When Cl_i point defect near the interface of a-HfO2 on a-In3GaZn2O8 (0.3 Å from interface 2 on the a-In3GaZn2O8 side, q = +1: 1 O + 1 Zn neighbours, q = -1: 2 Hf + 1 Zn neighbours) is calculated with r2SCAN (remark: one site in one model; the glass itself may hold the carrier; includes a wider rearrangement of the stack; the defect moves or rebonds away from this site; not converged with the cell's size; the same calculation in HSE06 missed its lab check), the transition level above valence band of amorphous In3GaZn2O8 (+1/-1) is 0.54 eV.

When interstitial O near the interface of amorphous Al2O3 on amorphous In3GaZn2O8 (3.6 Å into the amorphous Al2O3 from interface 1, bonded to 1 Al + 1 In + 1 O at charge +1, bonded to 3 Al at charge -2) is calculated with HSE06 (remark: one site in one model; a metastable level; not converged with the cell's size; this method missed its lab check), the transition level above valence band of amorphous In3GaZn2O8 (0/-1) is 1.91 eV, the transition level below conduction band of amorphous In3GaZn2O8 (0/-1) is 0.35 eV, the transition level above valence band of amorphous Al2O3 (0/-1) is 1.91 eV, the transition level below conduction band of amorphous Al2O3 (0/-1) is 3.52 eV, the transition level above valence band of amorphous In3GaZn2O8 (-1/-2) is 1.67 eV and the transition level below conduction band of amorphous In3GaZn2O8 (-1/-2) is 0.59 eV.